Mg9CoPd2Au6 [P-31m] was studied in r²SCAN, where its E_form equals -0.6 eV per atom.